Computed values

Ru(0001) (clean surface), reaction AlMe3 → C3H8Al* + H* (by C-H scission; AlMe3 = trimethylaluminium) at a full inhibitor layer of butanethiol (bound by BuSH → C4H9S* + ½ H2; 5.7 per nm²), surface cell area 1.57 nm² by optB88-vdW//r2SCAN+rVV10 (remark: not checked against measurements; other bonds change too; the inhibitors move aside, over an unknown barrier) -> ΔE_r for forming the adsorbed products from the non-interacting reactants 0.47 eV
hydroxylated (001)-oriented monoclinic HfO2 surface with 7.6 × 10¹⁴ bridging OH/cm², band of the Hf-Cl stretch of Cl bonded to Hf (2 modes per cell) at the reacting site after the step O-H* + HfCl4 → O-HfCl3* + HCl, 1.1 nm² surface cell by DFT (PBEsol) (remark: not checked against measurements; the product may have lower forms) -> IR intensity per cell from the dynamic dipole normal to the surface 29 km/mol
MgAu2Ga [P63/mmc] by r2SCAN meta-GGA (remark: not checked against measurements) -> ballistic-limit conductance per cross-sectional area, current crossing the (0001) plane 0.357 ×10¹⁵ S/m², ballistic-limit conductance per cross-sectional area, current crossing the (10-10) plane 0.610 ×10¹⁵ S/m², ballistic-limit conductance per cross-sectional area, current crossing the (11-20) plane 0.582 ×10¹⁵ S/m², ballistic-limit conductance per cross-sectional area, current crossing the (10-11) plane 0.584 ×10¹⁵ S/m², ballistic conductance per area, mean over all planes 0.532 ×10¹⁵ S/m²
gas-phase dissociative ionization e⁻ + GeH3(iPr) → GeH2(iPr) + H⁺ + 2 e⁻ by r2SCAN-D4//ωB97X-D3(BJ) (remark: not checked against measurements) -> thermodynamic threshold (T = 0 K) 17.08 eV
3C-SiC [F-43m], F on C's site, 3C polytype, charge +2, spin 1/2, about C3v symmetry, nucleus: C with 4 Si at 1.87 to 1.89 Å, 4.53 Å from the atom with the most spin, mean of 3 alike by PBEsol on HSE06 geometries (remark: probably depends on the cell's size) -> isotropic ¹³C hyperfine coupling constant 16.5 MHz, dipolar part of the ¹³C hyperfine interaction, (A∥ − A_iso)/2 0.25 MHz, site spin magnetisation (Voronoi-cell integration) 0.005 electrons
low-density amorphous InGaZnO4 (5.53 g/cm³), O atom (bonded to 1 Ga and 2 Zn at 1.83 to 2.10 Å), quenched, defect-free, sample ID 8 by HSE06 on r2SCAN geometries (remark: such values missed their lab check; a learned potential made the glass; the sign means little, as η is near 1) -> ¹⁷O quadrupole coupling constant (C_Q) 5.27 MHz
isolated slab with 3 metal-atom layers built from bulk P21/c ZrO2 in the (011) orientation, adsorbate-free by r2SCAN+rVV10 (remark: not checked against measurements) -> ECN of cation layer 1 from the higher-vacuum-level face 5.1, ECN of cation layer 2 from the higher-vacuum-level face 5.8, ECN of cation layer 3 from the higher-vacuum-level face 4.6
(0001)-oriented wurtzite GaN between shorted (111)-oriented silver electrodes, 8 cation planes thick, fcc Ag strained to fit the film, abrupt single-domain model, at the interface that the polarization points away from by r2SCAN+rVV10 (remark: not checked against measurements) -> number of contacts from film N to electrode Ag, normalized by interface area 14.7 per nm², d_min(N_film–Ag_electrode) 2.22 angstrom, interatomic distance averaged over N(film)···Ag(electrode) contacts 2.39 angstrom, number of contacts from film Ga to electrode Ag, normalized by interface area 14.7 per nm², d_min(Ga_film–Ag_electrode) 2.81 angstrom, interatomic distance averaged over Ga(film)···Ag(electrode) contacts 2.99 angstrom
amorphous InGaZnO_x (In/Ga/Zn molar ratio 1/3/2), O atom (bonded to 1 In, 1 Ga and 2 Zn at 1.87 to 2.54 Å), quenched, defect-free, sample ID 4 by HSE06 on r2SCAN geometries (remark: such values missed their lab check; a learned potential made the glass) -> ¹⁷O quadrupole coupling constant (C_Q) -4.17 MHz
rutile TiO2 with 2 B_Ti and 1 V_O per 12-f.u. cell, space group P1, lowest-energy configuration sampled, fully relaxed at zero pressure, a ≤ b in the parent rutile frame by PBEsol on r2SCAN+rVV10 geometries (remark: this method missed its lab check; the rutile cell is partly reconstructed; the rutile cell can't hold a distortion that may lower it) -> high-frequency dielectric constant along a 6.15, relative permittivity at optical frequencies for E ∥ b 6.16, c-axis electronic dielectric constant 6.78
α-cristobalite SiO2(101) with 2.4 OSiMe3 and 2.4 OH per nm², C atom (in a molecule with no bond to the surface; bonded to 2 C and N) of intact adsorbed aniline, coverage 0.61 per nm² by r2SCAN ΔSCF on r2SCAN+rVV10 geometries (remark: not checked against measurements; one of several forms of this termination) -> C 1s binding energy shift vs. C bound to N and 2 C in gaseous aniline -0.95 eV, initial-state part of the C 1s shift (relative to C bonded to N and 2 C in gaseous aniline) -0.06 eV, final-state (screening) part of the C 1s shift (relative to C bonded to N and 2 C in gaseous aniline) -0.89 eV
gas-phase reaction SiF4 → SiF3 + F by PBE0-D3(BJ) -> bond strength as the dissociation enthalpy at T = 298 K 654.2 kJ/mol, entropy of reaction at 298 K and 1 bar 158 J/(mol K)
the gas-phase dissociative electron attachment e⁻ + ZnCl2(NH3) → ZnCl2⁻ + NH3 by r2SCAN-D4//ωB97X-D3(BJ) (remark: not checked against measurements) -> thermodynamic threshold (T = 0 K) -0.32 eV
amorphous InGaZnO_x (In/Ga/Zn molar ratio 3/1/1), O atom (bonded to 2 In, 1 Ga and 1 Zn; 3.92 Å from the defect) at interstitial H (charge -1; as H on metal; nearest metals In at 1.9 Å, In at 2.1 Å, In at 2.9 Å, In at 3.2 Å and In at 3.7 Å) by HSE06 on r2SCAN geometries (remark: such values missed their lab check; a learned potential made the glass; usually not the lowest form at this charge; includes a lasting rearrangement of the glass) -> ¹⁷O quadrupole coupling constant (C_Q) 3.11 MHz
clean Si(001)-2×1 with rebonded SB steps, reaction PH3(g) → PH2* + H* (dissociative adsorption) at the two atoms of the upper terrace's last dimer (bare Si and bare Si), 4.73 nm² cell by transition-state theory on rev-vdW-DF2//r2SCAN+rVV10 (remark: r2SCAN+rVV10 missed its lab check on barriers; a bare dimer is flat rather than buckled in some state; the steps were kept buckled, though a level form with spins is lower in some methods) -> log rate (base 10, s⁻¹ per free site) with the gas at 1 Torr as the initial state, at 400 °C 4.5, log rate (base 10, s⁻¹ per free site) with the gas at 1 Torr as the initial state, at 600 °C 4.0, log rate (base 10, s⁻¹ per free site) with the gas at 1 Torr as the initial state, at 800 °C 3.8, log rate (base 10, s⁻¹ per free site) with the gas at 1 Torr as the initial state, at 1000 °C 3.6, log₁₀ of the first-order rate constant for reaction from the adsorbed state, in s⁻¹, at 400 °C 7.1, log₁₀ of the first-order rate constant for reaction from the adsorbed state, in s⁻¹, at 600 °C 8.3
unpassivated NiO(100) surface, etch step *OH + *OH → *O + H2O(g) (H2O forming from OH and a neighbouring OH; once the site has reacted with 2 HCl), 1.38 nm² supercell by transition-state theory on HSE06-D3(BJ)//r2SCAN+rVV10 (remark: not checked against measurements; no Hubbard U; the initial surface may have a lower form) -> log10(k/s⁻¹) for barrier crossing at 25 °C -18.2, log10(k/s⁻¹) for barrier crossing at 250 °C -4.7, log10(k/s⁻¹) for barrier crossing at 600 °C 2.5
aqueous-phase Si–H hydrolysis by H2O in the SiH(SiH3)2-H cluster model of Si, 1 further explicit water, in pure water, direct path with no adduct by ωB97M-V/SMD//B3LYP-D4 (remark: this method missed its lab check) -> Δ‡G at 25 °C (greatest increase from the reactants or any preceding local minimum) 164.4 kJ/mol, log10 of the pseudo-first-order Eyring rate constant per bond in s⁻¹ at 25 °C in pure water -16.0
CH2CNC adsorbed on Ni(111) by optB88-vdW//rev-vdW-DF2 (remark: the same calculation in rev-vdW-DF2 missed its lab check) -> formation energy taking CH4(g), NH3(g) and H2(g) as reference states 4.75 eV
CF2CCHCCF adsorbed on the Al-terminated θ-CuAl2(001) surface by detailed balance with unit sticking on RPBE//rev-vdW-DF2 (remark: the same calculation in rev-vdW-DF2 missed its lab check on binding energies) -> log10 k_des(200 °C) in s⁻¹ -15.2, log10 k_des(300 °C) in s⁻¹ -9.0, log10 k_des(400 °C) in s⁻¹ -4.7
the reaction Al(N(CH3)2)2Cl* → Al(N(CH3)2)2* + Cl* on Al/Ni-terminated NiAl(110) by rev-vdW-DF2 (remark: this method puts whole depositions too far uphill) -> reaction energy with each species adsorbed separately 0.74 eV
amorphous InGaZnO_x (In/Ga/Zn molar ratio 1/2/1), In atom (neighbours O at 2.08, 2.10, 2.10, 2.16, 2.22 and 2.48 Å; nearest metal In at 3.20 Å), quenched, defect-free, sample ID 4 by HSE06 ΔSCF on r2SCAN geometries (remark: not checked against measurements; a learned potential made the glass) -> indium 3d core-level binding energy minus its mean value in the film without defects -0.31 eV
Mo(110) (clean surface), HfCl4 adsorbed on a full inhibitor layer of aniline (bound by aniline → C6H6N* + ½ H2; 2.6 per nm²), surface cell area 1.54 nm² by r2SCAN+rVV10 -> shortest chlorine–hydrogen distance, from the molecule to an inhibitor 2.39 angstrom, shortest hafnium–carbon distance, from the molecule to an inhibitor 2.61 angstrom, height of the precursor Hf atom above the topmost heavy atom of the undisturbed layer 2.6 angstrom, sum of the Bader net atomic charges over the adsorbed molecule -0.13 e
PF adsorbed on Ir(111) by rev-vdW-DF2 (remark: this method missed its lab check) -> formation energy taking HF(g), PH3(g) and H2(g) as reference states -2.70 eV
amorphous oxide of Ga and Zn in the atomic ratio 5:1, O atom (bonded to 3 Ga; 2.77 Å from the defect) at interstitial H (charge -1; as H on metal; nearest metals Ga at 1.7 Å, Ga at 2.0 Å, Ga at 2.2 Å, Ga at 2.7 Å and Ga at 2.9 Å) by LAK on r2SCAN geometries (remark: such values missed their lab check; a learned potential made the glass; usually not the lowest form at this charge) -> ¹⁷O quadrupole coupling constant (C_Q) 5.80 MHz